one Bi adatom on Cl/Si(100)-(2×1) with Cl–Si–Si–Cl dimers; transition-state theory on PBEsol with r2SCAN+rVV10's prefactor (remark: the same calculation in r2SCAN+rVV10 missed its lab check on barriers; the adatom is metastable, as it's lower once it enters or rearranges the surface; only a scale, as the barrier is under 3 kT); rate constant k_hop(25 °C) per path, easiest direction 1.4e+11 s⁻¹; rate constant k_hop(100 °C) per path, easiest direction 1.7e+11 s⁻¹; rate constant k_hop(250 °C) per path, easiest direction 2.1e+11 s⁻¹; rate constant k_hop(400 °C) per path, easiest direction 2.3e+11 s⁻¹
P substituting for In near the pseudomorphic In₀.₅Ga₀.₅As/InP(001) interface, 1.0 Å into InP from interface 1, local environment 2 As + 2 P; DFT (r2SCAN) (remark: one site in one model; one charge is only metastable; the same calculation in HSE06 missed its lab check); trap energy ET − EV for the +1/0 transition, with respect to the In₀.₅Ga₀.₅As valence band 0.38 eV; trap energy ET − EV for the 0/-1 transition, with respect to the In₀.₅Ga₀.₅As valence band 0.92 eV